{"compound": "MgCrO2", "space_group": "C2/m", "method": "r²SCAN+U", "ΔH_f [eV/atom]": -2.4}